rMS-RPBEl predicts that TiV5W6 in Immm has a mean density of states in a window of roughly ±0.4 eV centred on EF of 0.982 states/eV per atom.

BEEF-vdW predicts that a neutral O vacancy (V_O) in La3GaO in #12 (simulation box of 30 atoms) has a mean density of states in a window of roughly ±0.4 eV centred on EF of 1.077 states/eV per atom.